K3BiO in Cm was studied in G0W0 from r2SCAN (with r2SCAN's spin-orbit coupling added), where its calculated least direct gap by G0W0 with spin-orbit coupling equals 1.28 eV and its calculated excess of the least direct gap over the band gap by G0W0 with spin-orbit coupling equals 0.03 eV. PbSbF7 in P-1, #2 was studied in r²SCAN, where its energy of formation equals -2.56 eV per atom. Within r²SCAN, Bi3Au2NiNa3 in P-62m, #189 is found to have a volume of 23.1 Å³ per atom. In experiments on Li2Si2O5 (amorphous), the shear modulus is 30 GPa and the Young's modulus is 81.1 GPa. Li2Si2O5 in P2/c was studied in r²SCAN, where its shear modulus equals 40 GPa and its Young's modulus equals 102 GPa. Within r2SCAN+rVV10, a (102)-oriented Al2RhNi surface in P4/mmm, #123 (treated as non-magnetic) is found to have a work function of 4.98 eV. Within r2SCAN+rVV10, AgLiKSbSeS3 in P1, #1 is found to have a volume of 24.8 Å³ per atom. Sn3Au2CoNa3 in P-62m, #189 was studied in r2SCAN+rVV10 (remark: the magnetic order is undecided), where its largest atomic moment equals 0.99 μB, its magnetisation equals 0.00 T and its size of the spin polarisation at Fermi level equals 0.00 %. Within r²SCAN, VCu2RbSe2S2 in Ama2, #40 is found to have a volume of 24.1 Å³ per atom.